Calculated properties

According to LAK, AgReO4 (space group I41/a) (remark: doubtful) has a directionally averaged hole effective mass (harmonic mean) of 2.123 m_e.
According to PBE+D3(BJ), In3GaTeSe3 (space group Pm) (-1.5% biaxial strain in the (001) plane) has a directionally averaged hole effective mass (harmonic mean) of 0.141 m_e, an E(ε) − E(0) of 3.252 meV atom⁻¹ and an average in-plane stress (tensile positive) of -1.177 GPa.
At the revPBE+D3(BJ) level, arsenic trisulfide (space group C2/m) (on the lattice of As2Se3) (remark: doubtful) shows a directionally averaged hole effective mass (harmonic mean) of 0.581 m_e.
According to GLLB-SC, AlBN<sub>2</sub> (space group P3m1) has a directionally averaged hole effective mass (harmonic mean) of 0.966 m_e.
At the GLLB-SC level, MgZnSe2 (space group R3m) shows a directionally averaged hole effective mass (harmonic mean) of 0.394 m_e.
According to DFT (PBE), α-gallium phosphate (space group P3<sub>1</sub>21) (remark: doubtful) has a directionally averaged hole effective mass (harmonic mean) of 6.789 m_e.
According to DFT (PBE), Ba<sub>2</sub>AsTaS<sub>6</sub> (space group R-3) (remark: doubtful) has a directionally averaged hole effective mass (harmonic mean) of 1.057 m_e.
According to r2SCAN meta-GGA, ScLi<sub>3</sub>F<sub>2</sub>Cl<sub>4</sub> (space group I4/mmm) has a directionally averaged hole effective mass (harmonic mean) of 2.588 m_e.
According to DFT (PBE), GeSiO4 (space group C2) (-3.6% biaxial strain in the (001) plane, other dimensions held) (remark: doubtful) has a directionally averaged hole effective mass (harmonic mean) of 3.591 m_e.
According to DFT (PBEsol), GaInY<sub>2</sub>O<sub>6</sub> (space group P-6m2) has a directionally averaged hole effective mass (harmonic mean) of 1.148 m_e.
At the DFT (PBE) level, ReW<sub>2</sub>NbTe<sub>8</sub> (space group Pmm2) (remark: doubtful) shows a directionally averaged hole effective mass (harmonic mean) of 1.534 m_e.
At the PBEsol+D3 level, orthorhombic ZnSiN2 (space group Pna21) shows a directionally averaged hole effective mass (harmonic mean) of 1.191 m_e.
According to r2SCAN meta-GGA, Hf3Si3N8 (space group C2) (remark: doubtful) has a directionally averaged hole effective mass (harmonic mean) of 3.543 m_e.
According to DFT (PBEsol), Sn<sub>2</sub>BiKO<sub>6</sub> (space group P4/mmm) (remark: doubtful) has a directionally averaged hole effective mass (harmonic mean) of 1.573 m_e.
According to GLLB-SC, Mo<sub>2</sub>S<sub>3</sub>Te (space group P3m1) (-1.5% biaxial strain in the (0001) plane) has a directionally averaged hole effective mass (harmonic mean) of 1.190 m_e.
According to r2SCAN meta-GGA, NbTa<sub>3</sub>N<sub>4</sub>O<sub>4</sub> (space group Cm) (+3% biaxial strain in the (001) plane) (remark: doubtful) has a directionally averaged hole effective mass (harmonic mean) of 2.155 m_e and an E(ε) − E(0) of 33.51 meV atom⁻¹.
At the RPBE level, zinc-blende aluminum arsenide shows a directionally averaged hole effective mass (harmonic mean) of 0.242 m_e.
At the GLLB-SC level, ScYAl2O6 (space group P-3m1) (-2% biaxial strain in the (0001) plane) shows a directionally averaged hole effective mass (harmonic mean) of 1.422 m_e.
At the DFT (PBEsol) level, GaIn<sub>4</sub>N<sub>5</sub> (space group R-3m) (remark: doubtful: the gap is so narrow that the bands may be inverted) shows a directionally averaged hole effective mass (harmonic mean) of 0.559 m_e.
At the DFT (PBE) level, magnesium aluminate (space group R3m) shows a directionally averaged hole effective mass (harmonic mean) of 1.960 m_e.
According to DFT (PBEsol), Zn2GaAl3O8 (space group Cm) (+2.4% biaxial strain in the (100) plane, other dimensions held) (remark: doubtful) has a directionally averaged hole effective mass (harmonic mean) of 1.442 m_e.
At the r²SCAN+D3(BJ) level, cubic CsPbCl3 (space group Pm-3m) shows a directionally averaged hole effective mass (harmonic mean) of 0.200 m_e, an arithmetic mean of the Voigt and Reuss shear moduli of 10.95 GPa, an isotropic Young's modulus in the Voigt–Reuss–Hill (VRH) scheme of 28.85 GPa, an elastic stiffness constant C<sub>11</sub> of 62.03 GPa and an elastic stiffness constant C<sub>12</sub> of 8.41 GPa. In experiments on CsPbCl3 (Pm-3m), the shear modulus is 5.67 GPa (cubic perovskite, 323 K, Hill average of single-crystal constants, pulse ultrasonic elastic constants).
According to rev-vdW-DF2, molybdomenite (lead selenite) has a directionally averaged hole effective mass (harmonic mean) of 2.034 m_e.
At the DFT-LDA level, Hf5SiN8 (space group I-4) shows a directionally averaged hole effective mass (harmonic mean) of 1.446 m_e.
According to DFT (PBEsol), AlGa<sub>2</sub>P<sub>3</sub> (space group P3m1) (on the lattice of Ga2AlAs3) has a directionally averaged hole effective mass (harmonic mean) of 0.182 m_e, an arithmetic mean of the Voigt and Reuss shear moduli of 45.06 GPa, an isotropic Young's modulus in the Voigt–Reuss–Hill (VRH) scheme of 103.0 GPa, an elastic stiffness constant C<sub>11</sub> of 113.7 GPa and an elastic stiffness constant C<sub>12</sub> of 18.69 GPa.
At the PBE+D3(BJ) level, HgZnCd<sub>2</sub>Mg<sub>2</sub>Te<sub>6</sub> (space group C2) (+1% biaxial strain in the (100) plane, other dimensions held) shows a directionally averaged hole effective mass (harmonic mean) of 0.161 m_e.
At the DFT (PBEsol) level, Mg5Zn2O7 (space group C2/m) (+3% biaxial strain in the (100) plane) shows a directionally averaged hole effective mass (harmonic mean) of 1.422 m_e.
At the BLYP level, AlIn<sub>5</sub>P<sub>6</sub> (space group Cm) shows a directionally averaged hole effective mass (harmonic mean) of 0.088 m_e.
At the DFT (PBEsol) level, PtZrS<sub>4</sub> (space group P2/m) shows a directionally averaged hole effective mass (harmonic mean) of 0.539 m_e.
At the SCAN level, CaSrO<sub>2</sub> (space group R-3m) shows a directionally averaged hole effective mass (harmonic mean) of 0.898 m_e.
At the PBE+D3(BJ) level, Mo<sub>3</sub>WS<sub>8</sub> (space group P-6m2) (+1.5% uniaxial strain along [11-20]) shows a directionally averaged hole effective mass (harmonic mean) of 0.682 m_e, an E(ε) − E(0) of 2.575 meV atom⁻¹ and a uniaxial stress (tension positive) of 3.209 GPa.
At the DFT-LDA level, Mo<sub>4</sub>SSe<sub>7</sub> (space group Cm) (-1.6% uniaxial strain along [010]) shows a directionally averaged hole effective mass (harmonic mean) of 0.891 m_e.